Simulation summary

Calculations on V_O in a monoclinic-HfO2(010) stack between Mo(110) electrodes (1.6 Å from the outermost atomic plane of the electrode at interface 1, coordinated by 2 Hf and 2 Mo, 9.4×10¹³ cm⁻²) with HSE06 (remark: one site in one model) yield a number of electrons transferred from the defect to the electrode (Bader) of 0.96.
With transition-state theory on HSE06-D3(BJ)//r2SCAN+rVV10, we obtain for the reaction O-[C4H12NSi]* + AlMe3 → O-AlMe2* + [C4H12NSi]Me (AlMe3 = trimethylaluminium) at a full inhibitor layer of bis(dimethylamino)dimethylsilane (bound by SiMe2(NMe2)2 + H* → SiC4H12N* + C2H7N; 2.1 per nm²), less one molecule per cell, on a-SiO2 (4.1 OH/nm²) (lateral cell area 1.45 nm², under 10 Pa of gas) (remark: not checked against measurements; one patch of a glass that a learned potential made; the reference layer relaxed to a lower form; the slab has a lower form; with estimated vibrations) a log10(r_net / s⁻¹) per site at 150 °C, competing reactions neglected of -13.3, a log10(r_net / s⁻¹) per site at 250 °C, competing reactions neglected of -10.6 and a log10(r_net / s⁻¹) per site at 350 °C, competing reactions neglected of -8.9.
Calculations on HfCl4 adsorbed on bare amorphous HfO2 substrate (1.19 nm² surface unit cell) with transition-state theory on r2SCAN+rVV10 (remark: one patch of a glass that a learned potential made; the adsorbed molecule has a nearly broken bond) yield an Arrhenius desorption activation energy of the intact molecule at 250 °C of 3.60 eV, a lg(A/s⁻¹) for desorption of the undissociated molecule, T = 250 °C of 17.2, a log10 of the molecular desorption rate constant in s⁻¹ at 150 °C of -25.7, a log10 of the molecular desorption rate constant in s⁻¹ at 250 °C of -17.5, a log10 of the molecular desorption rate constant in s⁻¹ at 350 °C of -11.9 and a log10 of the molecular desorption rate constant in s⁻¹ at 450 °C of -8.0.
With PBEsol, we obtain for interstitial H at the metastable form of the coincidence interface of Al-terminated θ-CuAl2(001) with N-terminated WC-type TaN(0001) (one solute atom per 1.08 nm², matched at 3:15 surface cells, rotated by 15°, TaN strained by 0.1% and -3.7%) (remark: the same calculation in r2SCAN missed its lab check; an idealized interface, with no sites tried inside the TaN; the clean interface may be only metastable; a lower structure may exist; the fracture surfaces are metastable; the conductor would break within itself first) a solute-induced change in the work of separation per solute atom in the Rice-Wang model, solute on the CuAl2 side after fracture (negative = embrittling) of -0.01 eV.
Calculations on the formation of the B(OH2)⁺/Cl⁻ ion pair in electron collisions with free BCl(OH2) molecules with CCSD(T)//ωB97X-D3(BJ) (remark: not checked against measurements) yield a thermodynamic threshold energy at 0 K of 7.79 eV.
With r2SCAN+rVV10, we obtain for the (001) surface of antipolar orthorhombic (Pbca) Hf0.5Zr0.5O2 (long axis a, with water at a chemical potential of -1.5 eV from a free molecule's energy at 0 K, lowest termination found) (remark: not checked against measurements) a water coverage of 3.8 H2O per nm².
Calculations on *SiH2Br2 → *SiH2Br + *Br on TaSi2(10-12) (Si-terminated) with harmonic transition-state theory on RPBE//rev-vdW-DF2 (remark: it probably has a faster way to split) yield a log₁₀ of the forward rate constant k_f (s⁻¹) at 200 °C of 10.9, a log₁₀ of the forward rate constant k_f (s⁻¹) at 300 °C of 11.2, a log₁₀ of the forward rate constant k_f (s⁻¹) at 400 °C of 11.4, a log10 of the reverse rate coefficient in s⁻¹ per surface site at 300 °C, for unit coverages of the reacting species of 5.7 and a log10 of the reactive sticking coefficient at 300 °C of -5.8.
Calculations on β-Ga2O3 (space group C2/m) doped with 6.3×10²⁰ cm⁻³ Ta substituting for 1.67% of the Ga (neutral dopant in a periodic supercell, site coordinated by 6 O, undoped r2SCAN lattice parameters, without SOC) with TASK on r2SCAN geometries (remark: not checked against measurements) yield a calculated host E_g without dopants of 4.060 eV.
Calculations on the IrF(CO)⁻ + CO⁺ ion-pair channel of gas-phase IrF(CO)2 under electron impact with r2SCAN-D4//ωB97X-D3(BJ) (remark: not checked against measurements) yield a thermodynamic threshold energy at 0 K of 13.68 eV.
With transition-state theory on r2SCAN+rVV10, we obtain for MoOCl4 adsorbed on a full inhibitor layer of butanethiol (bound by BuSH → C4H9* + S* + ½ H2; 2.7 per nm²), less one molecule per cell, on clean tungsten (110) surface (1.48 nm² surface unit cell) (remark: not checked against measurements; with estimated vibrations) an Arrhenius desorption activation energy of the intact molecule at 400 °C of 4.94 eV, a lg(A/s⁻¹) for desorption of the undissociated molecule, T = 400 °C of 18.0, a log10 of the molecular desorption rate constant in s⁻¹ at 250 °C of -29.7, a log10 of the molecular desorption rate constant in s⁻¹ at 400 °C of -19.0 and a log10 of the molecular desorption rate constant in s⁻¹ at 550 °C of -12.3.
Calculations on the etch step (*Si)2(*SiCl)Si• + CHF3(g) → (*Si)2(*SiCl)SiF + CHF2(g) (the dangling bond taking F from CHF3) on Si(100)-2×1 with the dangling bond of every dimer atom saturated by one Cl (1.18 nm² supercell) with rev-vdW-DF2//r2SCAN+rVV10 (remark: not checked against measurements) yield a binding energy of the reactant to the surface (negative if bound) of -0.17 eV, an energy of the separated products relative to the separated reactants of -0.22 eV, a reaction energy from separated reactants to adsorbed products of -0.34 eV and an E_des of the gaseous product of 0.12 eV.
Calculations on Mo replacing Ti (MoTi) in TiAlN2 (space group I4_1/amd, tetragonal) (atomically ordered alloy) with optB86b-vdW on r2SCAN geometries (remark: not checked against measurements) yield a solution energy of Mo relative to bulk Mo and bulk Ti of 2.76 eV.
With rev-vdW-DF2, we obtain for Rh(acac)3 adsorbed on Rh(111) precovered with 5.1 O per nm² (1.57 nm² cell, acac: acetylacetonate) (remark: this method missed its lab check on clean surfaces) a surface binding energy of the adsorbate, E_b (negative if bound) of -1.60 eV and a change in E_ads with respect to the pristine surface (positive = less strongly bound) of 0.84 eV.
Calculations on SiHMe3 adsorbed on bare bixbyite In2O3(111) (coverage 0.56 per nm², intact) with rev-vdW-DF2//r2SCAN+rVV10 (remark: not checked against measurements; at best metastable, as a reacted form is lower in r2SCAN+rVV10) yield an adsorption energy, negative when adsorption is favourable of -0.68 eV.
Calculations on an isolated neutral Be–Ga atom pair (lowest electronic state found, unrestricted calculation) with scalar-relativistic CCSD(T) (remark: unlike r2SCAN's) yield a 2M_S at R = 1.8 Å of 1.
With r2SCAN with semicore states, we obtain for a Ga atom (bonded to 4 O at 1.80 to 1.88 Å) in amorphous phase of InGaZnO4 (270 K/ps quench) (defect-free quenched configuration #5) (remark: such values missed their lab check; a learned potential made the glass) a ⁷¹Ga quadrupole coupling C_Q (eQV_zz/h) of 15.3 MHz.